Q: What does harmonic transition-state theory on rev-vdW-DF2 give for the dissociation of adsorbed Al(CH<sub>3</sub>CH(CH<sub>2</sub>)CH<sub>3</sub>)Br<sub>2</sub> into adsorbed Al(CH<sub>3</sub>CH(CH<sub>2</sub>)CH<sub>3</sub>)Br and Br on Al/Sc-terminated Al<sub>3</sub>Sc(111) (remark: this method missed its lab check on barriers)?
A: The log10 of the forward rate constant in s⁻¹ at 200 °C is 11.6, the log10 of the forward rate constant in s⁻¹ at 300 °C is 11.7, the log10 of the forward rate constant in s⁻¹ at 400 °C is 11.8, the log10 k<sub>b</sub> (s⁻¹ per site, unit coverages) at 300 °C is 10.2 and the reactive sticking coefficient at 300 °C (log10) is 0.0.

Q: What does harmonic transition-state theory on rev-vdW-DF2 give for the reaction Si2* → 2 Si* on Co/Si-terminated CoSi(100) (remark: this method missed its lab check on barriers; the saddle has no imaginary mode on a rigid slab)?
A: The log10 of the forward rate constant in s⁻¹ at 200 °C is 9.6, the log10 of the forward rate constant in s⁻¹ at 300 °C is 10.2, the log10 of the forward rate constant in s⁻¹ at 400 °C is 10.5 and the log10 k<sub>b</sub> (s⁻¹ per site, unit coverages) at 300 °C is 12.8.

Q: What does harmonic transition-state theory on r2SCAN+rVV10//rev-vdW-DF2 give for the reaction MoO2(NH2)Br* + H* → MoO2(NH2)* + HBr* on Mo/N-terminated β-Mo2N(001) (remark: the same calculation in rev-vdW-DF2 missed its lab check on barriers; the program warned about an electronic state; probably too high; no saddle, and the path may rise further)?
A: The lg(k<sub>f</sub>/s⁻¹) at 200 °C, site-normalised, unit coverages is -14.4, the lg(k<sub>f</sub>/s⁻¹) at 300 °C, site-normalised, unit coverages is -9.3 and the lg(k<sub>f</sub>/s⁻¹) at 400 °C, site-normalised, unit coverages is -5.7.

Task: estimate the harmonic transition-state theory on rev-vdW-DF2 result for adsorbed TaCl<sub>2</sub> + adsorbed H → adsorbed TaCl + adsorbed HCl on Si-terminated TaSi<sub>2</sub>(10-12) (remark: this method missed its lab check on barriers).
Answer: lg(k<sub>f</sub>/s⁻¹) at 200 °C, site-normalised, unit coverages -2.4, lg(k<sub>f</sub>/s⁻¹) at 300 °C, site-normalised, unit coverages 0.4, lg(k<sub>f</sub>/s⁻¹) at 400 °C, site-normalised, unit coverages 2.4 and log10 k<sub>b</sub> (s⁻¹ per site, unit coverages) at 300 °C 10.5

Task: estimate the harmonic transition-state theory on r2SCAN+rVV10//rev-vdW-DF2 result for the reaction Al(CH3CH(CH2)CH3)3I* + Cu* → Al(CH3CH(CH2)CH3)2I* + Cu(CH3CH(CH2)CH3)* on Al-terminated θ-CuAl2(001) (remark: the same calculation in rev-vdW-DF2 missed its lab check on barriers; the surface itself rearranges; the saddle is only one stage's, and another may be higher; DFT didn't follow the whole path; the saddle is mainly another motion than the bond's breaking).
Answer: lg(k<sub>f</sub>/s⁻¹) at 200 °C, site-normalised, unit coverages 6.7, lg(k<sub>f</sub>/s⁻¹) at 300 °C, site-normalised, unit coverages 7.8 and lg(k<sub>f</sub>/s⁻¹) at 400 °C, site-normalised, unit coverages 8.5

Task: estimate the harmonic transition-state theory on RPBE//rev-vdW-DF2 result for splitting of CCCO* into co-products C2* and CO* on the (211) face of rhodium.
Answer: log10 of the forward rate constant in s⁻¹ at 200 °C 8.1, log10 of the forward rate constant in s⁻¹ at 300 °C 9.0, log10 of the forward rate constant in s⁻¹ at 400 °C 9.7 and log10 k<sub>b</sub> (s⁻¹ per site, unit coverages) at 300 °C 2.2

Q: What does harmonic transition-state theory on optB88-vdW//rev-vdW-DF2 give for the elementary step SiClN(C(CH<sub>3</sub>)(NCH<sub>3</sub>))(CH<sub>3</sub>)* → SiN(C(CH<sub>3</sub>)(NCH<sub>3</sub>))(CH<sub>3</sub>)* + Cl* on the nickel-terminated (100) surface of δ-Ni<sub>2</sub>Si (lattice parameters b < a < c) (remark: the same calculation in rev-vdW-DF2 missed its lab check on barriers; the surface itself rearranges)?
A: The log10 of the forward rate constant in s⁻¹ at 200 °C is 9.8, the log10 of the forward rate constant in s⁻¹ at 300 °C is 10.3, the log10 of the forward rate constant in s⁻¹ at 400 °C is 10.6 and the log10 k<sub>b</sub> (s⁻¹ per site, unit coverages) at 300 °C is 9.7.

Q: What does harmonic transition-state theory on RPBE//rev-vdW-DF2 give for the reaction NH2* + O* → NH* + OH* on Si-terminated C49-TiSi2(021) (axes a < c < b)?
A: The lg(k<sub>f</sub>/s⁻¹) at 200 °C, site-normalised, unit coverages is 5.4, the lg(k<sub>f</sub>/s⁻¹) at 300 °C, site-normalised, unit coverages is 6.7, the lg(k<sub>f</sub>/s⁻¹) at 400 °C, site-normalised, unit coverages is 7.6 and the log10 k<sub>b</sub> (s⁻¹ per site, unit coverages) at 300 °C is 10.9.

Q: What does harmonic transition-state theory on optB88-vdW//rev-vdW-DF2 give for the reaction Al(N(CH3)2)2(CH3)* → Al(N(CH3)2)(CH3)* + N(CH3)2* on Al-terminated Al3Ti(110) (remark: the same calculation in rev-vdW-DF2 missed its lab check on barriers)?
A: The log10 of the forward rate constant in s⁻¹ at 200 °C is 4.8, the log10 of the forward rate constant in s⁻¹ at 300 °C is 6.3, the log10 of the forward rate constant in s⁻¹ at 400 °C is 7.3, the log10 k<sub>b</sub> (s⁻¹ per site, unit coverages) at 300 °C is 5.1 and the reactive sticking coefficient at 300 °C (log10) is 0.0.

Q: What does harmonic transition-state theory on RPBE//rev-vdW-DF2 give for dissociation of adsorbed SiHOC(CH<sub>3</sub>)(CHC(CH<sub>3</sub>)(O)) into adsorbed SiOC(CH<sub>3</sub>)(CHC(CH<sub>3</sub>)(O)) and an adsorbed H atom on the (111) surface of Mo (remark: the barrier may be far too high, as the path may not begin at the reactant's lowest pose)?
A: The log10 of the forward rate constant in s⁻¹ at 200 °C is 10.1, the log10 of the forward rate constant in s⁻¹ at 300 °C is 10.7, the log10 of the forward rate constant in s⁻¹ at 400 °C is 11.1 and the log10 k<sub>b</sub> (s⁻¹ per site, unit coverages) at 300 °C is 7.8.

Task: estimate the harmonic transition-state theory on rev-vdW-DF2 result for the reaction HCl* → Cl* + H* on Si-terminated tetragonal MoSi2(112) precovered with 3.2 CH per nm² (simulation cell of 1.24 nm² in the surface plane) (remark: this method missed its lab check on clean surfaces' barriers).
Answer: log10 of the forward rate constant in s⁻¹ at 200 °C 11.9, log10 of the forward rate constant in s⁻¹ at 300 °C 11.8, log10 of the forward rate constant in s⁻¹ at 400 °C 11.8 and log10 k<sub>b</sub> (s⁻¹ per site, unit coverages) at 300 °C -5.3

Q: What does harmonic transition-state theory on r2SCAN+rVV10//rev-vdW-DF2 give for SiCl<sub>2</sub>* → SiCl* + Cl* on Si-terminated CoSi<sub>2</sub>(111) with 16.1 Si/nm² preadsorbed (simulation cell of 1.12 nm² in the surface plane) (remark: the same calculation in rev-vdW-DF2 missed its lab check on clean surfaces' barriers)?
A: The log10 of the forward rate constant in s⁻¹ at 200 °C is 6.9, the log10 of the forward rate constant in s⁻¹ at 300 °C is 7.9, the log10 of the forward rate constant in s⁻¹ at 400 °C is 8.6, the log10 k<sub>b</sub> (s⁻¹ per site, unit coverages) at 300 °C is 4.6 and the reactive sticking coefficient at 300 °C (log10) is 0.0.

Q: What does harmonic transition-state theory on rev-vdW-DF2 give for the reaction TaCl2* + H* → TaCl* + HCl* on N-terminated ε-TaN(10-11) (remark: this method missed its lab check on barriers; freeing the products takes more than this barrier; probably too high; only an estimate, as no saddle converged; a reactant or product has no intact minimum)?
A: The lg(k<sub>f</sub>/s⁻¹) at 200 °C, site-normalised, unit coverages is -15.9, the lg(k<sub>f</sub>/s⁻¹) at 300 °C, site-normalised, unit coverages is -10.4 and the lg(k<sub>f</sub>/s⁻¹) at 400 °C, site-normalised, unit coverages is -6.5.

Q: What does harmonic transition-state theory on r2SCAN+rVV10//rev-vdW-DF2 give for the reaction Cu(hfac)2* → Cu(hfac)* + hfac* on Cu(111) (hfac: hexafluoroacetylacetonate) (remark: the same calculation in rev-vdW-DF2 missed its lab check on barriers)?
A: The log10 of the forward rate constant in s⁻¹ at 200 °C is 11.4, the log10 of the forward rate constant in s⁻¹ at 300 °C is 11.6, the log10 of the forward rate constant in s⁻¹ at 400 °C is 11.8, the log10 k<sub>b</sub> (s⁻¹ per site, unit coverages) at 300 °C is 11.3 and the reactive sticking coefficient at 300 °C (log10) is 0.0.

Task: estimate the harmonic transition-state theory on rev-vdW-DF2 result for the decomposition of surface-bound CH<sub>3</sub>C to surface-bound CH<sub>2</sub>C and hydrogen adatom on Ir(211) (remark: this method missed its lab check on barriers).
Answer: log10 of the forward rate constant in s⁻¹ at 200 °C 7.3, log10 of the forward rate constant in s⁻¹ at 300 °C 8.2, log10 of the forward rate constant in s⁻¹ at 400 °C 8.9 and log10 k<sub>b</sub> (s⁻¹ per site, unit coverages) at 300 °C 6.3

Task: estimate the harmonic transition-state theory on rev-vdW-DF2 result for the reaction SiHBr2* → SiHBr* + Br* on Si-terminated tetragonal WSi2(112) (remark: this method missed its lab check on barriers; no saddle, as the path falls straight to the products).
Answer: log10 of the forward rate constant in s⁻¹ at 200 °C 13.0, log10 of the forward rate constant in s⁻¹ at 300 °C 13.1 and log10 of the forward rate constant in s⁻¹ at 400 °C 13.1

Q: What does harmonic transition-state theory on RPBE//rev-vdW-DF2 give for the reaction SiH<sub>3</sub>I* → SiH<sub>2</sub>I* + H* on Ru/Si-terminated CsCl-type RuSi(110) (remark: a pose with a barely broken bond is lower; it probably has a faster way to split)?
A: The log10 of the forward rate constant in s⁻¹ at 200 °C is 10.1, the log10 of the forward rate constant in s⁻¹ at 300 °C is 10.7 and the log10 of the forward rate constant in s⁻¹ at 400 °C is 11.1.

Task: estimate the harmonic transition-state theory on RPBE//rev-vdW-DF2 result for the reaction Al(Me-amd)* → Al* + Me-amd* on Ru(10-15) (Me-amd: N,N'-dimethylacetamidinate).
Answer: log10 of the forward rate constant in s⁻¹ at 200 °C 10.9, log10 of the forward rate constant in s⁻¹ at 300 °C 11.3, log10 of the forward rate constant in s⁻¹ at 400 °C 11.6 and log10 k<sub>b</sub> (s⁻¹ per site, unit coverages) at 300 °C 7.9

Q: What does harmonic transition-state theory on optB88-vdW//rev-vdW-DF2 give for the surface reaction CH<sub>2</sub>CCH<sub>2</sub>(a) → CH<sub>2</sub>C(a) + CH<sub>2</sub>(a) over Si-terminated IrSi(011) (axes b < a < c) (remark: the same calculation in rev-vdW-DF2 missed its lab check on barriers)?
A: The log10 of the forward rate constant in s⁻¹ at 200 °C is 3.4, the log10 of the forward rate constant in s⁻¹ at 300 °C is 5.1, the log10 of the forward rate constant in s⁻¹ at 400 °C is 6.3, the log10 k<sub>b</sub> (s⁻¹ per site, unit coverages) at 300 °C is 7.7 and the reactive sticking coefficient at 300 °C (log10) is 0.0.

Q: What does harmonic transition-state theory on RPBE//rev-vdW-DF2 give for AlH(CH<sub>3</sub>)<sub>2</sub>Cl(ads) → Al(CH<sub>3</sub>)<sub>2</sub>Cl(ads) + H(ads) on RhAl(110) with mixed Al/Rh termination (remark: a bond is so stretched that an adsorbate may be little more than its pieces)?
A: The log10 of the forward rate constant in s⁻¹ at 200 °C is 12.8, the log10 of the forward rate constant in s⁻¹ at 300 °C is 12.8 and the log10 of the forward rate constant in s⁻¹ at 400 °C is 12.8.

Task: estimate the harmonic transition-state theory on optB88-vdW//rev-vdW-DF2 result for the reaction SiHBr3* → SiBr3* + H* on Si-terminated TiSi(210) (axes b < c < a) (remark: the same calculation in rev-vdW-DF2 missed its lab check on barriers; it probably has a faster way to split).
Answer: log10 of the forward rate constant in s⁻¹ at 200 °C 12.7, log10 of the forward rate constant in s⁻¹ at 300 °C 12.7, log10 of the forward rate constant in s⁻¹ at 400 °C 12.7, log10 k<sub>b</sub> (s⁻¹ per site, unit coverages) at 300 °C 8.7 and reactive sticking coefficient at 300 °C (log10) 0.0

Q: What does harmonic transition-state theory on r2SCAN+rVV10//rev-vdW-DF2 give for Al–F scission in adsorbed Al(CH<sub>3</sub>CH(CH<sub>2</sub>)CH<sub>3</sub>)2F yielding surface-bound Al(CH<sub>3</sub>CH(CH<sub>2</sub>)CH<sub>3</sub>)2 and F fragments on Al/Ni-terminated NiAl(110) (remark: the same calculation in rev-vdW-DF2 missed its lab check on barriers; no saddle was found on the path)?
A: The log10 of the forward rate constant in s⁻¹ at 200 °C is 6.6, the log10 of the forward rate constant in s⁻¹ at 300 °C is 8.1, the log10 of the forward rate constant in s⁻¹ at 400 °C is 9.1 and the reactive sticking coefficient at 300 °C (log10) is 0.0.

Q: What does harmonic transition-state theory on RPBE//rev-vdW-DF2 give for the elementary step COH* → OH* + C* on CoAl(110) with mixed Al/Co termination?
A: The log10 of the forward rate constant in s⁻¹ at 200 °C is 1.9, the log10 of the forward rate constant in s⁻¹ at 300 °C is 3.8, the log10 of the forward rate constant in s⁻¹ at 400 °C is 5.1 and the log10 k<sub>b</sub> (s⁻¹ per site, unit coverages) at 300 °C is 5.0.

Q: What does harmonic transition-state theory on optB88-vdW//rev-vdW-DF2 give for Ti(NH)Br<sub>4</sub>(ad) → Ti(HBr)NBr<sub>3</sub>(ad) on TiN(100) (N/Ti-terminated) (remark: the same calculation in rev-vdW-DF2 missed its lab check on barriers; no saddle was found on the path)?
A: The log10 of the forward rate constant in s⁻¹ at 200 °C is -0.3, the log10 of the forward rate constant in s⁻¹ at 300 °C is 2.2 and the log10 of the forward rate constant in s⁻¹ at 400 °C is 4.1.

Task: estimate the harmonic transition-state theory on optB88-vdW//rev-vdW-DF2 result for H<sub>2</sub>_ad → 2 H_ad on Ni(111) (remark: the same calculation in rev-vdW-DF2 missed its lab check on barriers; it probably has a faster way to split).
Answer: log10 of the forward rate constant in s⁻¹ at 200 °C 12.8, log10 of the forward rate constant in s⁻¹ at 300 °C 12.9, log10 of the forward rate constant in s⁻¹ at 400 °C 12.9, log10 k<sub>b</sub> (s⁻¹ per site, unit coverages) at 300 °C 7.0 and reactive sticking coefficient at 300 °C (log10) -0.2

Task: estimate the harmonic transition-state theory on RPBE//rev-vdW-DF2 result for the reaction SiI2OC(CH3)(CHC(CH3)(O))* → SiIOC(CH3)(CHC(CH3)(O))* + I* on Si-terminated MnP-type RhSi(011) (axes b < a < c) (remark: the barrier may be too low, as DFT didn't follow the whole path).
Answer: log10 of the forward rate constant in s⁻¹ at 200 °C 9.6, log10 of the forward rate constant in s⁻¹ at 300 °C 10.0, log10 of the forward rate constant in s⁻¹ at 400 °C 10.4 and log10 k<sub>b</sub> (s⁻¹ per site, unit coverages) at 300 °C 4.8

Task: estimate the harmonic transition-state theory on optB88-vdW//rev-vdW-DF2 result for the reaction Al(CH3CH(CH2)CH3)3Cl* → Al(CH3CH(CH2)CH3)2Cl* + CH3CH(CH2)CH3* on Al-terminated Al3Ta(110) (remark: the same calculation in rev-vdW-DF2 missed its lab check on barriers; an earlier saddle may be higher; only an estimate, as no saddle converged; further bonds break past the saddle).
Answer: log10 of the forward rate constant in s⁻¹ at 200 °C 8.3, log10 of the forward rate constant in s⁻¹ at 300 °C 9.1 and log10 of the forward rate constant in s⁻¹ at 400 °C 9.7

Q: What does harmonic transition-state theory on optB88-vdW//rev-vdW-DF2 give for the reaction Mo(CH3C(CH2)(CH3)N)((CH3)3CN)* → Mo((CH3)3CN)* + CH3C(CH2)(CH3)N* on Si-terminated Mo3Si(110) (remark: the same calculation in rev-vdW-DF2 missed its lab check on barriers)?
A: The log10 of the forward rate constant in s⁻¹ at 200 °C is 3.5, the log10 of the forward rate constant in s⁻¹ at 300 °C is 5.3, the log10 of the forward rate constant in s⁻¹ at 400 °C is 6.5 and the log10 k<sub>b</sub> (s⁻¹ per site, unit coverages) at 300 °C is 6.0.